Simulation summary

HSE06@PBE gives an atomically thin sheet of MoSSe a calculated direct band gap of 2.341 eV. LDA gives TaHfC2 (space group P4/mmm) a formation energy per atom of -0.87 eV atom⁻¹. PBE gives La12Ni6Pb (space group Im-3, #204) a formation energy per atom of -0.32 eV atom⁻¹. PBEsol predicts that Fe2Co6NiSi3 (space group I4/mmm, #139) (uniaxially strained by -1% along [100]) has a D(E) averaged from about 0.4 eV below to about 0.4 eV above EF of 0.900 states/eV per atom, a spin polarisation in the vicinity of the Fermi level of -46.31 %, a maximum local spin moment of 2.695 μB, an E_strain of 0.742 meV per atom and a longitudinal stress in uniaxial tension (+) or compression (−) of -1.927 GPa.